| Formula | Space group | System | Functional | Remark | Result |
|---|---|---|---|---|---|
| gallium nitride | - | Si-H pair (Si_Ga–Hᵢ), charge 0, Cs symmetry, local vibrational mode: the 3rd highest of 11 | HSE06 at r2SCAN's lattice | - | ω_harm 1347 1/cm |
| AuTe₂I | Pmma | r2SCAN-optimized geometry with lattice parameters b < c < a | LAK + Boltzmann transport with a constant mean free path | the same calculation in r2SCAN missed its lab check; without dispersion, so weakly bound layers or chains may lie too far apart; its Fermi surface is small, so slight doping could change this greatly; so anisotropic that a polycrystal's value can lie far from the mean | nH(295 K) from the magnitude of the mean Hall coefficient 0.0307 ×10²² cm⁻³; μH(295 K) per nm of mean free path 6.74 cm²/(V s) |
| cleavage of hydrogen from surface-bound CH₃CHCH, with CH₃CCH and H both staying adsorbed, on Al₃Ti(110) terminated by aluminum | - | - | harmonic transition-state theory on r2SCAN+rVV10//rev-vdW-DF2 | the same calculation in rev-vdW-DF2 missed its lab check on barriers | log10 of the forward rate coefficient in s⁻¹ at 200 °C 6.2; log10 of the forward rate coefficient in s⁻¹ at 300 °C 7.3; log10 of the forward rate coefficient in s⁻¹ at 400 °C 8.1; log10(k_rev/s⁻¹) at 300 °C, per site at unit coverages 7.0 |
| a shorted capacitor of tetragonal (P4mm) PbZr0.5Ti0.5O3 (001) between Pt(001) electrodes | - | 17 cation planes thick, ending in (Zr,Ti)O2, ordered alloy, fcc Pt strained to fit the film, abrupt single-domain model | RPBE on r2SCAN+rVV10 geometries | not checked against measurements | electric field in the film perpendicular to the interfaces (positive in the polarisation direction) -1.2 MV/cm |
| gallium(III) oxide | C2/m | β-gallia structure, lattice parameters b < c < a, monoclinic angle 104°, compressed in the [010] direction with transverse and shear stresses relaxed | r2SCAN meta-GGA | past the first instability in r2SCAN | ε_trans along [100] at ε_axial = −12% 5.9 %; ε_trans along [100] at ε_axial = −14% 6.8 %; ε_trans along [100] at ε_axial = −16% 7.7 %; ε_trans along [100] at ε_axial = −18% 8.6 %; ε_trans along [100] at ε_axial = −20% 9.3 %; ε_trans along [100] at ε_axial = −22% 10.2 % |
| Si–H bond cleavage in the silicon cluster model Si(SiH₃)₂F-H by OH⁻ in aqueous solution | - | associative pathway, 3 additional explicit waters, etchant concentration 1 mol/L | DLPNO-CCSD(T)/CBS//B3LYP-D4 plus ωB97M-V/SMD solvation | this method missed its lab check; the change with temperature is unreliable | common logarithm of the transition-state theory (TST) rate per bond per second in 1 molar etchant at 80 °C 4.8 |
| gaseous TaCl4(NH2) | - | name: amidotetrachlorotantalum | binary-encounter-Bethe (BEB) theory on Hartree-Fock orbitals with an ωB97M-V threshold | not checked against measurements; Hartree-Fock's electronic state may differ from DFT's | total electron-impact ionization cross section Q_ion(100 eV) 17.4 Å²; total electron-impact ionization cross section Q_ion(200 eV) 13.7 Å²; total electron-impact ionization cross section Q_ion(500 eV) 7.99 Å²; total electron-impact ionization cross section Q_ion(1000 eV) 4.83 Å² |
| AlMeCl2 adsorbed on α-quartz SiO2(0001) with 9.7 geminal silanols per nm² | - | adsorbed without dissociation, 0.70/nm² | r2SCAN+rVV10 | - | surface preparation energy (distortion to the adsorption geometry) 0.52 eV; E(adsorbate in adsorbed geometry) − E(relaxed free adsorbate) 0.35 eV; adsorbate-surface interaction energy E_int at the adsorbed geometry -2.40 eV; E_ads,nl (nonlocal dispersion part of the adsorption energy) -0.29 eV |
| cyclo[CCCH₂CH₂CH(O)CHCH₂CH₂]_ads → cyclo[CCCH₂CH₂CCH(O)CH₂CH₂]_ads + H_ads at the iridium (211) surface | - | - | r2SCAN+rVV10//rev-vdW-DF2 | not checked against measurements | reaction energy with each species adsorbed separately -0.16 eV |
| silicon | - | C-F pair (Cᵢ–Fᵢ), charge 0, spin 1/2, about Cs symmetry, nucleus: Si with 4 Si at 2.34 to 2.36 Å, 3.32 Å from the atom with the most spin, mean of 2 alike | PBEsol on HSE06 geometries | sensitive to the k-mesh | N↑ − N↓ in the atom's Voronoi cell 0.029 electrons |
| a Si dangling bond (backed by three Si) near the interface of Al2O3 on Si(001) | - | 0.9 Å into the Si from interface 1, the upper (001) face of Si against Al2O3, total charge 0, reaction: Si-H + H′2 → Si-H′ + HH′ | RPBE | one path at one site in one model; more than one step, with one saddle converged; the same calculation in HSE06 missed its lab check | Ea,fwd 1.53 eV; reverse reaction barrier 1.53 eV |
| an isolated pair of neutral Mn and Rh atoms | - | lowest electronic state found, spin-unrestricted | scalar-relativistic r2SCAN | - | net unpaired electron count at an internuclear distance of 1.2 Å 2; net unpaired electron count at an internuclear distance of 1.3 Å 2; net unpaired electron count at an internuclear distance of 1.4 Å 2; net unpaired electron count at an internuclear distance of 1.5 Å 4; net unpaired electron count at an internuclear distance of 1.6 Å 4 |
| CH₃CH(CH₃)OH adsorbed on the Co(0001) surface | - | - | RPBE//rev-vdW-DF2 | the same calculation in rev-vdW-DF2 missed its lab check | ΔE_ads (negative for stable adsorption) 0.08 eV; energy of formation from CH₄(g), H₂O(g) and H₂(g) 2.67 eV |
| an isolated pair of neutral Co and Sr atoms | - | lowest electronic state found, relative to the separate atoms | scalar-relativistic CCSD(T) | not checked against measurements | interaction potential at an internuclear distance of 0.35 Å 4569.0 eV; interaction potential at an internuclear distance of 0.4 Å 3162.6 eV; interaction potential at an internuclear distance of 0.45 Å 2274.2 eV; interaction potential at an internuclear distance of 0.5 Å 1662.1 eV; interaction potential at an internuclear distance of 0.6 Å 932.8 eV; interaction potential at an internuclear distance of 0.7 Å 536.7 eV |
| clean (111) surface of Cu | - | reaction MoCl4* → MoCl3* + Cl* (further dissociation; following MoCl5 → MoCl4* + Cl*; the grafted Mo is bonded to three Cu of the surface), 0.88 nm² supercell | r2SCAN+rVV10 | not checked against measurements | reaction energy 0.54 eV |
| bare tungsten(110) | - | reaction Ru(tmm)(CO)3 → Ru(tmm)(CO)2* + CO* (Ru(tmm)(CO)3 = tricarbonyl(trimethylenemethane)ruthenium) at a full inhibitor layer of butanal (bound by butanal → C4H7O* + ½ H2; 4.0 per nm²), surface cell area 1.48 nm² | rev-vdW-DF2//r2SCAN+rVV10 | not checked against measurements; the inhibitors move aside, over an unknown barrier | energy of the transition state with respect to the separated reactants 1.17 eV; activation barrier from the adsorbed state 1.50 eV; ΔETS, inhibited minus uninhibited surface, each at its best site 6.09 eV; ΔE, separated reactants → adsorbed products 0.16 eV |
| AlN(0001) with 75% of the surface Al atoms bearing NH₂ and 25% bearing NH₃ | - | reaction N-H* + HfCp(NMe2)3 → N-Hf(C5H5)(NMe2)2* + HNMe2 (HfCp(NMe2)3 = (cyclopentadienyl)tris(dimethylamido)hafnium), surface cell area 1.00 nm², p = 10 Pa | transition-state theory on r2SCAN+rVV10 | this method missed its lab check on sticking probabilities; an upper limit; the polar slab has an unscreened field; the product isn't quite the equation's | activation energy of the reaction from the adsorbed state, from the local Arrhenius slope at 250 °C 2.10 eV; log10 of the frequency factor for reaction of the adsorbed molecule in s⁻¹ at 250 °C 11.0; common logarithm of the forward reaction rate coefficient (per second, from the adsorbed state) at 250 °C -9.2; lg of the reactive collision probability at the surface at 250 °C -21.8 |
| H atom transfer from adsorbed SiH₄ to the Si-terminated (112) surface of tetragonal MoSi₂, leaving SiH₃* | - | - | r2SCAN+rVV10//rev-vdW-DF2 | not checked against measurements | reaction energy with each species adsorbed separately -1.25 eV |
| Ge-doped m-ZrO₂ (P21/c), 6.25 cat% Ge | - | Zr₃₀Ge₂O₆₄ SQS supercell, one configuration, matched to the polar phase's (111) plane at -2% biaxial strain, own lowest-energy orientation | r2SCAN meta-GGA | not checked against measurements; the monoclinic phase is strongly distorted | energy above the polar Pca2_1 film -36.0 meV per formula unit |
| α-AlF3(01-12) at its fivefold site | - | reaction Al* + 3 F* + Hacnac(g) → Al vacancy + AlF2(acnac)(g) + HF(g) (acnac = 4-iminopent-2-en-2-olate) at a top Al atom (originally bonded to 5 F), 1.92 nm² cell | ωB97M-V//r2SCAN+rVV10 | r2SCAN+rVV10 missed its lab check on which materials etch | ΔE_rxn per atom removed (overall reaction) 4.39 eV |
| amorphous HfO2 with 6.7 OH per nm² | - | reaction C3H7Cl2Si* + H* → C3H8 + Cl2Si* at a full inhibitor layer of trichloro(propyl)silane (bound by Si(nPr)Cl3 + H* → SiC3H7Cl2* + HCl; 2.5 per nm²), 1.19 nm² cell | HSE06-D3(BJ)//r2SCAN+rVV10 | r2SCAN+rVV10 missed its lab check on layers' densities and losses; a lower path may exist; one patch of a glass that a learned potential made | energy barrier 2.53 eV |
| freestanding ZrO₂ membrane with (011) faces and 8 cation layers, derived from the polar oIII polymorph (Pca2_1) | - | c-axis polarization, 3 H₂O added to each side of the slab, in-plane cell area 38 Å² | r2SCAN+rVV10 | not checked against measurements | (d_7,8 − d_bulk)/d_bulk for cation planes numbered from the +P face 1.5 % |
| β-ZrF₄(100) with one extra ZrF₄ unit | - | added Zr atom (originally bonded to 6 F) carrying 1 acac (the surface has 1 F fewer), 1.54 nm² supercell | r2SCAN+rVV10 | - | Bader atomic charge of Zr 2.83 e; total Bader charge of the ligands -0.52 e; displacement of the Zr atom toward the vacuum 0.14 angstrom; minimum Zr-surface bond length 2.12 angstrom; CN of Zr to the surface (remaining bonds, excluding ligands) 4 |
| α-aluminum oxide | R-3c | P interstitial | HSE06 hybrid DFT | a lower state may be missing; not converged with the cell's size; the host's gap may be too narrow; this method missed its lab check | (4+/3+) transition level above the valence band 2.10 eV; (4+/3+) transition level below the conduction band 6.01 eV; (3+/+) transition level above the valence band 4.71 eV; (3+/+) transition level below the conduction band 3.40 eV; (+/-) transition level above the valence band 5.56 eV; (+/-) transition level below the conduction band 2.55 eV |
| the reaction cyclo[CH(SiCl2)CHCHCHCH]* → cyclo[CH(SiCl)CHCHCHCH]* + Cl* on Si-terminated NbSi2(10-12) | - | - | optB88-vdW//rev-vdW-DF2 | not checked against measurements | reaction energy with each species adsorbed separately -0.24 eV |
| the gas-phase reaction CH3CH(CH3)NCCH2 → CH3CHCH2 + CH2CNH | - | - | RPBE//ωB97M-V | the same calculation in ωB97M-V missed its lab check on main-group barriers | single-step activation enthalpy at 298 K 214.5 kJ/mol |
| polar orthorhombic (Pca21) HfO2 with Sn on 6.25% of the cation sites and uncompensated vacancies on 3.12% of the O sites | - | stress-free, one quasi-random Hf30Sn2O62 cell, single domain, axis 1 the long one and 3 along the polarization as counted from fluorite | r2SCAN+rVV10 | not checked against measurements | piezoelectric tensor element e33 -1.28 C m⁻²; piezoelectric tensor element e31 -1.76 C m⁻²; piezoelectric tensor element e32 -1.66 C m⁻²; piezoelectric tensor element e15 -0.32 C m⁻²; piezoelectric tensor element e24 0.54 C m⁻² |
| freestanding HfO₂ membrane with (101) faces and 6 cation layers, derived from the tetragonal P42/nmc polymorph | - | 3.6 × 3.6 × 5.2 Å cell setting, bare surfaces, 2 Hf replaced by Y in the 2nd cation layer and 1 O removed from the slab per 45 Å² cell | one-shot HSE06 on r2SCAN+rVV10 orbitals and geometries | not checked against measurements; the doped film is only metastable; the k-mesh can miss a band edge | IP (surface near the dopants) 6.76 eV; IP (far surface) 7.90 eV; electron affinity of the surface near the dopants 1.59 eV; electron affinity (EA) at the face farther from the dopants 2.74 eV; computed band gap (counting any surface states) 5.2 eV |
| TiN(100) (clean surface) | - | RuO4 adsorbed on a full inhibitor layer of butanethiol (bound by BuSH → C4H9S* + ½ H2; 5.6 per nm²), less one molecule per cell,, surface cell area 1.78 nm² | optB88-vdW//r2SCAN+rVV10 | not checked against measurements; its electronic state is in doubt; the adsorbed precursor is ionized, so this holds only at about one per cell; the reference layer relaxed to a lower form | molecular adsorption energy, E(surface + molecule) − E(surface) − E(molecule) -0.88 eV |
| low-density a-InGaZnO₄ model with ρ = 5.53 g·cm⁻³ | - | O atom (of a hydroxyl; neighbours Ga at 1.88 Å (which has 4 O), Zn at 2.09 Å (4 O), Zn at 2.12 Å (5 O); H at 0.976 Å; 0.98 Å from the defect) at interstitial H (charge +1; as a hydroxyl; nearest metals Ga at 2.3 Å, Zn at 2.6 Å, Zn at 2.7 Å, Ga at 2.9 Å and In at 3.1 Å), broadening width 1 eV, energies corrected to reproduce the experimental peak in ZnO | LAK with a full core hole on r2SCAN geometries | not checked against measurements; a learned potential made the glass | O K-edge XANES peak cross-section (only peak) 1.74 Mb |
| amorphous In-Ga-Zn oxide (In:Ga:Zn = 1:3:6) | - | O atom (bonded to 1 In, 1 Ga and 2 Zn; to 1 In, 1 Ga and 1 Zn without the defect; 3.15 Å from the defect) at an O vacancy (charge 0; the missing O was bonded to 1 In, 1 Ga and 2 Zn; nearest metals Ga at 1.7 Å, Zn at 1.7 Å, Zn at 1.9 Å, In at 2.8 Å and Ga at 3.5 Å) | r2SCAN meta-GGA | such values missed their lab check; a learned potential made the glass | ¹⁷O quadrupolar coupling constant C_Q 3.46 MHz; electric field gradient asymmetry parameter 0.25 |
| single adsorbed Ru atom on Ru(0001) surface-alloyed with Au to 25% of the top layer | - | - | transition-state theory on RPBE with r2SCAN+rVV10's prefactor | not checked against measurements; the added element's arrangement is assumed | rate constant k_hop(25 °C) per path, easiest direction 1.2e-13 s⁻¹; rate constant k_hop(100 °C) per path, easiest direction 1.7e-08 s⁻¹; rate constant k_hop(250 °C) per path, easiest direction 0.013 s⁻¹; rate constant k_hop(400 °C) per path, easiest direction 24 s⁻¹ |